{"compound": "ordered SnS₁.₇₅Se₀.₂₅", "space_group": "R3m", "system": "+2.4% (0001) biaxial strain", "method": "MACE-MPA-0+D3(BJ) (machine-learned potential)", "ΔE vs. the undeformed cell [meV/atom]": 8.121, "average in-plane normal stress (+ tensile, − compressive) [GPa]": 2.206}
{"compound": "YSc2N3", "space_group": "Immm", "system": "+0.5% uniaxial strain along [100]", "method": "SevenNet-l3i5 (machine-learned potential)", "ΔE vs. the undeformed cell [meV/atom]": 0.299, "σ (uniaxial, tension positive) [GPa]": 1.503}
{"compound": "Ba2 Nb1 O6 Sc1", "space_group": "Pmm2", "system": "-1.2% (010) biaxial strain", "method": "GGA-PBEsol", "ΔE vs. the undeformed cell [meV/atom]": 3.931, "average in-plane normal stress (+ tensile, − compressive) [GPa]": -3.697}
{"compound": "ordered Ga₀.₅Al₀.₅P", "space_group": "P-4m2", "system": "under biaxial strain of +1.5% in the (001) plane, other dimensions fixed", "method": "GGA-PBE", "ΔE vs. the undeformed cell [meV/atom]": 5.029, "average in-plane normal stress (+ tensile, − compressive) [GPa]": 2.576}
{"compound": "C1 Hf1 Se1 Zr1", "space_group": "R3m", "system": "-2.4% (0001) biaxial strain", "method": "GGA-PBE", "remark": "doubtful: it includes the strain energy of another functional's geometry", "ΔE vs. the undeformed cell [meV/atom]": 35.93}
{"compound": "Pt1 S1", "space_group": "P4₂/mmc", "system": "+0.75% (001) biaxial strain", "method": "GGA-PBE", "ΔE vs. the undeformed cell [meV/atom]": 0.977, "average in-plane normal stress (+ tensile, − compressive) [GPa]": 1.147}
{"compound": "HfSnO4", "space_group": "Cmmm", "system": "+0.5% biaxial strain in the (001) plane", "method": "r²SCAN", "ΔE vs. the undeformed cell [meV/atom]": 0.564, "average in-plane normal stress (+ tensile, − compressive) [GPa]": 1.848}
{"compound": "Hf5S6Se4", "space_group": "Cm", "system": "-3% biaxial strain in the (001) plane", "method": "PBE+D3(BJ)", "remark": "doubtful", "ΔE vs. the undeformed cell [meV/atom]": 21.84}
{"compound": "Na2 O1", "space_group": "Fm-3m", "system": "uniaxial strain ∥ [111]: +2.4%, transverse dimensions constant", "method": "LDA", "ΔE vs. the undeformed cell [meV/atom]": 2.115, "σ (uniaxial, tension positive) [GPa]": 2.106}
{"compound": "ordered Sn₀.₅Ge₀.₅Se", "space_group": "R-3m", "system": "+1% (0001) biaxial strain", "method": "GGA-PBEsol", "ΔE vs. the undeformed cell [meV/atom]": 1.220, "average in-plane normal stress (+ tensile, − compressive) [GPa]": 0.897}
{"compound": "Mg2 O1 S1", "space_group": "P4/mmm", "system": "-1% (001) biaxial strain", "method": "PET-MAD-S 1.6+D3(BJ) (machine-learned potential)", "ΔE vs. the undeformed cell [meV/atom]": 2.067, "average in-plane normal stress (+ tensile, − compressive) [GPa]": -2.464}
{"compound": "β-Sn₃N₄", "system": "under uniaxial strain of -1.5% in the [0001] direction", "method": "r²SCAN", "ΔE vs. the undeformed cell [meV/atom]": 2.656, "σ (uniaxial, tension positive) [GPa]": -3.495}
{"compound": "1T-SnSe₂", "space_group": "P-3m1", "system": "+2% (0001) biaxial strain", "method": "r2SCAN+rVV10", "ΔE vs. the undeformed cell [meV/atom]": 7.867, "average in-plane normal stress (+ tensile, − compressive) [GPa]": 2.346}
{"compound": "La2 P2 Te1 Zn1", "space_group": "P-6m2", "system": "+0.75% (0001) biaxial strain", "method": "PET-MAD-S 1.6 (machine-learned potential)", "ΔE vs. the undeformed cell [meV/atom]": 0.884, "average in-plane normal stress (+ tensile, − compressive) [GPa]": 0.566}
{"compound": "Ag1 La1 O1 S1", "space_group": "P3m1", "system": "under biaxial strain of +1.6% in the (0001) plane, other dimensions fixed", "method": "GGA-PBE", "ΔE vs. the undeformed cell [meV/atom]": 7.502, "average in-plane normal stress (+ tensile, − compressive) [GPa]": 3.354}
{"compound": "CdZn3S2Se2", "space_group": "R3m", "system": "+2.4% biaxial strain in the (11-20) plane", "method": "MACE-MPA-0 (machine-learned potential)", "ΔE vs. the undeformed cell [meV/atom]": 8.761, "average in-plane normal stress (+ tensile, − compressive) [GPa]": 2.446}